| Formula | System | Functional | Remark | Result |
|---|---|---|---|---|
| Zn-doped 4H-SiC (P6₃mc, 1.3×10²¹ cm⁻³, 2.78% of C sites substituted) | periodic array of neutral dopants, site beside 4 Si (hexagonal), at the undoped r2SCAN lattice, site symmetry 3m, no spin-orbit coupling | HSE06 on r²SCAN geometries | not checked against measurements; another form is close in energy, and other methods may prefer it | calculated first moment of the lowest majority-spin in-gap impurity band above the VBM 0.80 eV; calculated lowest majority-spin in-gap impurity band, lower edge relative to the valence band maximum 0.64 eV; calculated upper edge of the lowest majority-spin in-gap impurity band above the VBM 1.18 eV; filling fraction of the lowest in-gap impurity band in the majority spin channel 100 %; localisation on the Zn atom of the lowest majority-spin in-gap impurity band 29 %; Zn-neighbor weight of the lowest impurity band in the majority-spin gap 32 % |
| Tl-doped 4H-SiC (P6₃mc, 1.3×10²¹ cm⁻³, 2.78% of C sites substituted) | periodic array of neutral dopants, site beside 4 Si (hexagonal), at the undoped r2SCAN lattice, site symmetry 3m, no spin-orbit coupling | r²SCAN | not checked against measurements; another form is close in energy, and other methods may prefer it | calculated first moment of the lowest majority-spin in-gap impurity band above the VBM 1.17 eV; calculated lowest majority-spin in-gap impurity band, lower edge relative to the valence band maximum 1.00 eV; calculated upper edge of the lowest majority-spin in-gap impurity band above the VBM 1.25 eV; filling fraction of the lowest in-gap impurity band in the majority spin channel 100 %; localisation on the Tl atom of the lowest majority-spin in-gap impurity band 32 %; Tl-neighbor weight of the lowest impurity band in the majority-spin gap 27 % |
| Zn-doped 3C-SiC (F-43m, 7.6×10²⁰ cm⁻³, 1.56% of C sites substituted) | periodic array of neutral dopants, at the undoped r2SCAN lattice, no spin-orbit coupling | r²SCAN | not checked against measurements | calculated first moment of the lowest majority-spin in-gap impurity band above the VBM 1.05 eV; calculated lowest majority-spin in-gap impurity band, lower edge relative to the valence band maximum 0.90 eV; calculated upper edge of the lowest majority-spin in-gap impurity band above the VBM 1.50 eV; filling fraction of the lowest in-gap impurity band in the majority spin channel 100 %; localisation on the Zn atom of the lowest majority-spin in-gap impurity band 28 %; Zn-neighbor weight of the lowest impurity band in the majority-spin gap 29 % |
| F-43m AlSb with [O_Sb] = 1.1×10²¹ cm⁻³ (6.25% of Sb sites) | periodic array of neutral dopants, at the undoped r2SCAN+rVV10 lattice, site symmetry 3m, no spin-orbit coupling | r²SCAN | not checked against measurements | calculated first moment of the lowest majority-spin in-gap impurity band above the VBM 0.37 eV; calculated lowest majority-spin in-gap impurity band, lower edge relative to the valence band maximum 0.08 eV; calculated upper edge of the lowest majority-spin in-gap impurity band above the VBM 0.46 eV; filling fraction of the lowest in-gap impurity band in the majority spin channel 100 %; localisation on the O atom of the lowest majority-spin in-gap impurity band 7 %; O-neighbor weight of the lowest impurity band in the majority-spin gap 26 % |